DFT results

Mo2RhIr (Pmmm) | DFT (LDA) | avg. Fermi velocity vF: 5.997 10⁵ m/s
Pt3Rh (Pm-3m) | optB86b-vdW (remark: doubtful) | avg. Fermi velocity vF: 3.079 10⁵ m/s
CuGaSe2 (P3m1), on the lattice of CuInSe2 | DFT-PBEsol (remark: doubtful) | avg. Fermi velocity vF: 2.437 10⁵ m/s
Au2TiAl (P4/mmm) | optB86b-vdW (remark: doubtful) | avg. Fermi velocity vF: 4.643 10⁵ m/s
Zr3Mg (Pmmm), on the lattice of Zr3Zn | optB86b-vdW (remark: doubtful) | avg. Fermi velocity vF: 2.996 10⁵ m/s
ZrAuSn2 (P4/mmm), on the lattice of ZrAuGe2 | DFT (LDA) (remark: doubtful) | avg. Fermi velocity vF: 5.330 10⁵ m/s
AlGa (P-6m2) | HSE03 (remark: doubtful) | avg. Fermi velocity vF: 16.70 10⁵ m/s
YLaAgCu (F-43m) | DFT (LDA) (remark: doubtful) | avg. Fermi velocity vF: 3.268 10⁵ m/s
W2RuCu (Cmmm) | DFT (r2SCAN) (remark: doubtful) | avg. Fermi velocity vF: 4.945 10⁵ m/s
Nb2MoZn (P4/mmm), -2.25% uniaxial strain along [110] | rSCAN (remark: doubtful) | avg. Fermi velocity vF: 4.320 10⁵ m/s
Hg2GaAl (C2/m) | PBEsol+D3 (remark: doubtful) | avg. Fermi velocity vF: 11.41 10⁵ m/s
Mn2AlGe (I4mm), +2% uniaxial strain along [110], other dimensions held | DFT-PBEsol | avg. Fermi velocity vF: 1.952 10⁵ m/s | strain-induced change in total energy: 4.759 meV atom⁻¹ | tension-positive uniaxial stress: 5.690 GPa
Au3Ge (Pm-3m) | WC (remark: doubtful) | avg. Fermi velocity vF: 8.880 10⁵ m/s
Ni2AuIn (P4/mmm) | r2SCAN-L (remark: doubtful) | avg. Fermi velocity vF: 3.704 10⁵ m/s
Zn3Si (Cmmm), on the lattice of Cu3Si | DFT (r2SCAN) (remark: doubtful) | avg. Fermi velocity vF: 14.04 10⁵ m/s
Ir3Co (Pm-3m), on the lattice of Ir3Rh | rSCAN (remark: doubtful) | avg. Fermi velocity vF: 4.013 10⁵ m/s
TiZr (P21/m), on the lattice of TiTa | WC (remark: doubtful) | avg. Fermi velocity vF: 2.509 10⁵ m/s
Ni2CuAl (P4/mmm) | r2SCAN-L (remark: doubtful) | avg. Fermi velocity vF: 4.279 10⁵ m/s
SrMgAu2 (P4/mmm) | DFT (LDA) (remark: doubtful) | avg. Fermi velocity vF: 6.752 10⁵ m/s
L12 Pt3Pd, on the lattice of Pt3Ag | DFT (r2SCAN) (remark: doubtful) | avg. Fermi velocity vF: 2.801 10⁵ m/s
Lu2ZrIn (P4/mmm), on the lattice of Sc2ZrIn | DFT-PBEsol (remark: doubtful) | avg. Fermi velocity vF: 3.074 10⁵ m/s
Ba2SrSc (P4mm) | r2SCAN+SOC (remark: doubtful) | avg. Fermi velocity vF: 1.967 10⁵ m/s
CaRuAs (P-6m2) | PBEsol+SOC (remark: doubtful) | avg. Fermi velocity vF: 3.376 10⁵ m/s
Y2TeSe (R3m), +0.75% uniaxial strain along [11-20] | DFT (LDA) (remark: doubtful) | avg. Fermi velocity vF: 2.820 10⁵ m/s